Simulation summary

PET-OMat-S (machine-learned potential) run on GaAl6As5Sb2 [R3m], -0.8% biaxial strain in the (0001) plane finished: energy relative to the unstrained cell = 1.394 meV/atom, mean in-plane stress, positive in tension = -1.092 GPa
DFT (PBEsol) run on LiGaGe [P63mc, No. 186], -2% biaxial strain in the (0001) plane finished: energy relative to the unstrained cell = 7.232 meV/atom, mean in-plane stress, positive in tension = -3.492 GPa
PET-MAD-S 1.6+D3(BJ) (machine-learned potential) run on InGa3O6 [R3], -1.5% uniaxial strain along [0001] finished: energy relative to the unstrained cell = 1.895 meV/atom, uniaxial stress, positive in tension = -3.938 GPa
MACE-MPA-0 (machine-learned potential) run on Co2Ag3Cu11 [P3m1], -1.6% uniaxial strain along [0001] finished: energy relative to the unstrained cell = 1.842 meV/atom, uniaxial stress, positive in tension = -2.807 GPa
rigid-ion Morse (force field) run on Cr3FeO6 [R3], -3% biaxial strain in the (0001) plane finished: energy relative to the unstrained cell = 23.01 meV/atom, mean in-plane stress, positive in tension = -13.05 GPa
GFN1-xTB (tight binding) run on GeSi5N8 [Pm], +2.4% uniaxial strain along [001] finished: energy relative to the unstrained cell = 4.584 meV/atom, uniaxial stress, positive in tension = 5.361 GPa
DFT (PBEsol) run on Ba2ScNbO6 [P4/mmm, No. 123], +1% uniaxial strain along [110] finished: energy relative to the unstrained cell = 0.973 meV/atom, uniaxial stress, positive in tension = 2.465 GPa
PET-OMat-S (machine-learned potential) run on CaF2 [Pnma], -3% uniaxial strain along [010], other dimensions held finished: energy relative to the unstrained cell = 3.998 meV/atom, uniaxial stress, positive in tension = -3.396 GPa
GFN1-xTB (tight binding) run on SnSi7 [Pm, No. 6], -1.5% biaxial strain in the (001) plane finished: energy relative to the unstrained cell = 3.982 meV/atom, mean in-plane stress, positive in tension = -1.867 GPa
MACE-MPA-0 (machine-learned potential) run on LuNi5 [P6/mmm, No. 191], -1.2% biaxial strain in the (11-20) plane finished: energy relative to the unstrained cell = 3.593 meV/atom, mean in-plane stress, positive in tension = -3.665 GPa
GFN1-xTB (tight binding) run on TiO2-II [Pbcn, No. 60], -1.5% uniaxial strain along [001] finished: energy relative to the unstrained cell = 1.435 meV/atom, uniaxial stress, positive in tension = -3.360 GPa
WC run on PbSrTi2O6 [P4mm], +3% uniaxial strain along [110] finished: energy relative to the unstrained cell = 8.567 meV/atom, uniaxial stress, positive in tension = 7.587 GPa
PET-MAD-S 1.6 (machine-learned potential) run on Ni2AuSn [Cmcm], +1.2% uniaxial strain along [100] finished: energy relative to the unstrained cell = 0.155 meV/atom, uniaxial stress, positive in tension = 0.277 GPa
rVV10 run on Ge2InSbTe5 [P3m1, No. 156], +3% uniaxial strain along [1-100] finished: energy relative to the unstrained cell = 3.400 meV/atom, uniaxial stress, positive in tension = 1.208 GPa
DFT (PBEsol) run on LiAg7O4 [C2/m], -1.5% biaxial strain in the (100) plane finished: energy relative to the unstrained cell = 0.486 meV/atom, mean in-plane stress, positive in tension = -0.299 GPa
vdW-DF run on romarchite (SnO), +2% biaxial strain in the (001) plane, other dimensions held (remark: doubtful: it relaxed to a cell whose proportions differ from the given one's by over 8%) finished: energy relative to the unstrained cell = 6.981 meV/atom, mean in-plane stress, positive in tension = 2.467 GPa
DFT (PBE) run on cubic BaTiO3 [Pm-3m, No. 221], +2% uniaxial strain along [111], other dimensions held finished: energy relative to the unstrained cell = 4.783 meV/atom, uniaxial stress, positive in tension = 6.076 GPa
DFT (PBEsol) run on Ni2GeSi [P21/m, No. 11], -0.8% biaxial strain in the (100) plane (remark: doubtful) finished: energy relative to the unstrained cell = 1.123 meV/atom
MEAM (force field) run on L12-ordered CuPt3, +1.2% shear strain between [110] and [001] finished: energy relative to the unstrained cell = 0.459 meV/atom, shear stress = 0.852 GPa
DFT-LDA run on hexagonal BN, -2.4% uniaxial strain along [1-100], other dimensions held finished: energy relative to the unstrained cell = 14.77 meV/atom, uniaxial stress, positive in tension = -22.86 GPa
DFT (PBEsol) run on WTiO4 [P-421m, No. 113], +1.5% biaxial strain in the (001) plane finished: energy relative to the unstrained cell = 5.616 meV/atom, mean in-plane stress, positive in tension = 5.721 GPa
DFT (PBE) run on Ba2OI2 [Ibam, No. 72], -1.5% biaxial strain in the (001) plane finished: energy relative to the unstrained cell = 2.651 meV/atom, mean in-plane stress, positive in tension = -0.719 GPa
GFN1-xTB (tight binding) run on Ge3Sn [P-4m2], -1.2% uniaxial strain along [110] finished: energy relative to the unstrained cell = 0.694 meV/atom, uniaxial stress, positive in tension = -0.706 GPa
PET-OMat-S (machine-learned potential) run on FeSi-type CoSi, -0.5% biaxial strain in the (001) plane finished: energy relative to the unstrained cell = 0.673 meV/atom, mean in-plane stress, positive in tension = -2.002 GPa